First-principles data

When hexagonal PbHf$_2$C (P6$_3$/mmc, #194) is calculated with r²SCAN with spin–orbit coupling (remark: not checked against measurements), the ballistic-limit conductance per cross-sectional area, current crossing the (0001) plane is 0.194 ×10¹⁵ S/m², the ballistic-limit conductance per cross-sectional area, current crossing the (10$\bar{1}$0) plane is 0.632 ×10¹⁵ S/m², the ballistic-limit conductance per cross-sectional area, current crossing the (11$\bar{2}$0) plane is 0.638 ×10¹⁵ S/m², the ballistic-limit conductance per cross-sectional area, current crossing the (10$\bar{1}$1) plane is 0.624 ×10¹⁵ S/m² and the average Sharvin conductance per unit area over all plane orientations is 0.527 ×10¹⁵ S/m². When SiFN(CH$_3$)$_2$ on Si-terminated hexagonal MoSi$_2$(10$\bar{1}$1) is calculated with rev-vdW-DF2 (remark: this method missed its lab check), the formation energy with respect to gaseous CH$_4$, NH$_3$, SiH$_4$, HF and H$_2$ is -1.22 eV. When the reaction Ru(EtCp)2 → Ru(EtCp)* + EtCp* (Ru(EtCp)2 = bis(ethylcyclopentadienyl)ruthenium) at a full inhibitor layer of butanethiol (bound by BuSH → C4H9* + S* + ½ H2; 2.7 per nm²) on clean W(110) (1.48 nm² periodic slab, gas held at 10 Pa) is calculated with transition-state theory on rev-vdW-DF2//r²SCAN+rVV10 (remark: not checked against measurements; a structure isn't fully relaxed; from a constrained structure, not a true saddle; the final products' energy is unknown; the inhibitors move aside, over an unknown barrier; with estimated vibrations), the log10 of the net turnover frequency in s⁻¹ at 150 °C, neglecting competing reactions is -39.3, the log10 of the net turnover frequency in s⁻¹ at 250 °C, neglecting competing reactions is -32.1 and the log10 of the net turnover frequency in s⁻¹ at 350 °C, neglecting competing reactions is -27.2. We ran B3LYP-D4/C-PCM on the second transition state in the aqueous cleavage of the Si-H bond of SiH(SiH3)2-H (a cluster model of silicon) by NH3 (3 further explicit waters, etchant at 1 mol/L, direct path with no adduct; at this point: H transfer) and found that its r(Si–H_leaving) is 3.485 Å and its absolute value of the imaginary frequency is 708 1/cm. When Al(NMe2)3 adsorbed on α-cristobalite SiO2(101) with 2.4 OSiMe3 and 2.4 OH per nm² (adsorbed as the whole molecule, 0.61 per square nanometre) is calculated with ωB97M-V//r²SCAN+rVV10 (remark: not checked against measurements; distant slab atoms move, so it may depend on the cell's size; one of several forms of this termination; counts from the monomer, though the vapour can be largely dimers), the energy of adsorption, negative when adsorption is favorable is -1.04 eV. We ran transition-state theory on rev-vdW-DF2 on r²SCAN+rVV10 geometries on one Kr atom on unsupported pristine single-layer graphene (remark: not checked against measurements; bonds of the sheet break open; rough, by a factor of ten or more; no tunnelling) and found that its common logarithm of the passage rate in s⁻¹ through one opening from gas at 1 bar and 25 °C is -308.5 and its common logarithm of the passage rate in s⁻¹ through one opening from gas at 1 bar and 400 °C is -133.6. We ran HSE06 ΔSCF on r²SCAN+rVV10 geometries on an F atom (bonded to C; one of 3 alike) of intact adsorbed CF3COOH on hydroxyl-terminated α-Al$_2$O$_3$(0001) at a bridging OH coverage of 15.3 nm⁻² (coverage 0.73 × 10¹⁴ cm⁻²) (remark: its lab check passed, but had no case like this; partly dissociated, with a bond stretched by over 18%) and found that its F 1s core-electron binding energy (CEBE) from the adsorbate-free substrate's vacuum level on a scale anchored to one measured line is 692.68 eV. When cleavage of the AlCl2–SiH3O bond in gas-phase AlCl2(OSiH3) is calculated with PBE0-D3(BJ)//ωB97X-D3(BJ) (remark: not checked against measurements), the energy required to break the bond at T = 0 K is 5.41 eV. When benzene adsorbed on Si(100)-(2×1), with one OH and one H on each dimer, and every OH on the same side of the row (adsorbed as the whole molecule, 0.85 per square nanometre) is calculated with ωB97M-V//r²SCAN+rVV10 (remark: not checked against measurements), the energy of adsorption, negative when adsorption is favorable is -0.44 eV. We ran r²SCAN+rVV10 on the reaction CH3* + H* → CH4(g) (recombinative desorption) at two top atoms that surface each other across a trough (Si-CH3 and Ge-H) on Si(110) with all other surface sites terminated by H (1.25 nm² surface cell) (remark: its k-points omit Γ, so the gap may be too wide) and found that its top of the slab's occupied states referenced to vacuum before the step is -5.17 eV, its E$_{LUMO}$ of the slab vs. vacuum (before the step) is -3.11 eV and its E$_{HOMO}$ − E$_{vac}$ of the slab after the reaction step with any gaseous product removed is -5.07 eV. When the fcc Rh(111) / 2 atomic planes of bcc Ta(110) / fcc Rh(111) junction (listed from the bottom up, matched at 11:9:11 surface cells, strained by up to 0.4%, each crystal's close-packed rows turned from the last one's by 5° then 5°, the two leads aligned) is calculated with RPBE (remark: the same calculation in r2SCAN missed its lab check; an idealized interface), the W$_{ad}$ of the Ta/upper Rh interface is 4.86 J m⁻². When gaseous GeCl4(NHMe2) (name: tetrachloro(dimethylamine)germanium) is calculated with ωB97M-V//ωB97X-D3(BJ) (remark: not checked against measurements), the VIE is 10.50 eV, the adiabatic ionization energy (AIE) with the cation as a loose complex of fragments is 8.14 eV, the E(neutral) − E(anion) with both at the neutral equilibrium geometry is 0.59 eV, the adiabatic electron affinity is 1.94 eV and the vertical electron detachment energy of the anion is 3.13 eV. When a slab model of the monoclinic HfO$_2$ (011) surface (P21/c, free-standing, 8 cation layers) (with 1 adsorbed HF per face in a 37 Å² surface unit cell) is calculated with PBEsol on r²SCAN+rVV10 geometries (remark: not checked against measurements; sensitive to the arrangement of H), the absolute vacuum-level difference between the two surfaces is 0.00 eV. When a single Ni adatom on bare θ-TaN(0001), ending in Ta (unreacted with the surface) is calculated with RPBE (remark: the same calculation in r2SCAN+rVV10 missed its lab check), the binding energy relative to the free atom (positive = bound) is 4.56 eV. When gaseous CoI3 (name: cobalt triiodide) is calculated with ωB97M-V//ωB97X-D3(BJ), the lowest-energy spin multiplicity is 5. We ran PBE0-D3(BJ)/SMD//B3LYP-D4 on the aqueous cleavage of the Si-O bond of C6H18O3Si3 (SMILES C[Si]1(C)O[Si](C)(C)[O:2][Si:1](C)(C)O1, between its mapped atoms) by acid hydrolysis with H3O⁺ (3 additional explicit H₂O, etchant at 1 mol L⁻¹, associative reaction path) (remark: this method missed its lab check; the change with temperature is unreliable; probably too high, as the hydronium must stay beside the bond) and found that its log10 k (Eyring, per bond, k in s⁻¹, 80 °C, 1 M etchant) is -2.5 and its log10 k (Eyring, per bond, k in s⁻¹, 160 °C, 1 M etchant) is -1.4. When the gas-phase reaction Nb(OH)5 → Nb(OH)4 + OH is calculated with CCSD(T)//PBE0-D3(BJ) (remark: not checked against measurements), the bond dissociation enthalpy (BDE) at 298 K is 411.4 kJ/mol. We ran PBE0-D3(BJ) on r²SCAN+rVV10 geometries on one CO molecule in hydrogenated amorphous silicon-carbon alloy (a-SiC:H) with 42 at.% H (model composition Si$_{40}$C$_{44}$H$_{60}$) (most stable location in one simulation box, center-to-nearest-atom distance in undisturbed glass: 2.84 Å, shortest contact: O···H 2.60 Å) (remark: not checked against measurements; the glass is a bond-switching model; for the intact gas, which may also react with the glass) and found that its E$_{sol}$ (vs. free gas, < 0 if bound) is -0.37 eV. When an O atom (bonded to 1 In and 3 Zn at 2.00 to 2.12 Å) in amorphous In-Zn oxide (In:Zn = 1:3) (defect-free, quenched sample 4) is calculated with LAK on r²SCAN geometries (remark: such values missed their lab check; a learned potential made the glass; the sign means little, as η is near 1), the ¹⁷O quadrupole coupling C_Q (eQV_zz/h) is 1.36 MHz. We ran B3LYP-D4/C-PCM with no outer waters on the water-solvated [Si(C$_4$H$_4$O$_5$)(OH)$_2$(H$_2$O)] complex (trigonal bipyramidal, singlet, ligand bound by 1 alcohol O and 1 carboxyl O, protonated at carboxyl O; ligand, in any protonation state: L-malate) and found that its max. harmonic vib. freq. is 3827 1/cm. We ran HSE06 on r²SCAN geometries on a Ga atom (bonded to 4 O; 3.93 Å from the defect) at an O vacancy (charge 0; the missing O was bonded to 2 In and 1 Ga; nearest metals In at 1.9 Å, In at 1.9 Å, Ga at 3.0 Å, In at 3.1 Å and Ga at 3.5 Å) in glassy InGaZnO$_4$ (remark: such values missed their lab check; a learned potential made the glass) and found that its C_Q (e²qQ/h) of ⁷¹Ga is -10.1 MHz. We ran DD-PBE0 on r²SCAN+rVV10 geometries on rutile TiO2 with 1 Ge for Ti in 8 formula units ((101) film clamped to the lattice of IrO2, space group P-1) (remark: not checked against measurements) and found that its theoretical VBM–CBM gap is 3.15 eV. We ran harmonic transition-state theory on RPBE//rev-vdW-DF2 on Ti(CH$_3$)(NH$_3$)Cl$_3$(a) → Ti(CH$_3$)Cl$_3$(a) + NH$_3$(a), TiN(100), N/Ti termination (remark: a lower minimum than the products' lies just after the saddle; only an estimate, as no saddle converged) and found that its log10 k$_b$ (s⁻¹ per site, unit coverages) at 300 °C is 11.2. When anatase TiO$_2$:Al,Cl (1 Al replacing Ti, 1 Cl replacing O, 8-formula-unit cell) (lowest in energy of the arrangements tried, cell shape and volume relaxed, space group P1, parent anatase cell axes with a ≤ b) is calculated with r²SCAN+rVV10 (remark: not checked against measurements; the cell is polar, so this may be a frozen ferroelectric's response; includes local shifts around the defects), the P$_{ionic}$ from formal oxidation states is 7.9 μC cm⁻².